When Ti₆CuGa₂ (space group No. 189) is calculated with MS1, the density of states within about 0.2 eV of the Fermi level is 1.010 states/eV per atom. We ran r2SCAN+D3(BJ) on Ti₅SSe₅Te₄ (space group No. 156) (lattice fixed to that of Hf₅SSe₅Te₄) and found that its mean distance to the nearest neighbour is 2.649 Å and its mean distance from the Ti site to its 6 nearest neighbours is 2.672 Å. When orthorhombic Bi₂S₃ is calculated with r2SCAN+D3(BJ), the hole mass (harmonic mean over directions) is 1.756 m_e. When BaSc₄O₇ (space group No. 31) (lattice fixed to that of BaGa₄O₇) is calculated with SG4, the calculated band gap is 4.0 eV. We ran r²SCAN on Co2FeSi (space group Fm-3m) (remark: doubtful) and found that its spin polarisation near the Fermi level is 58.03 %. When W₂MoGe₂Si₄ (space group No. 42) is calculated with BLYP, the calculated band gap is 0.0 eV. We ran MACE-MPA-0 (machine-learned potential) on Fe2Co (space group P-3m1) (-1.2% biaxial strain in the (0001) plane) and found that its volume is 12 Å³ per atom. We ran HSE06 on CuZnAs (space group No. 186) (-4.5% biaxial strain parallel to (112̄0)) (remark: doubtful) and found that its calculated band gap is 0.3 eV.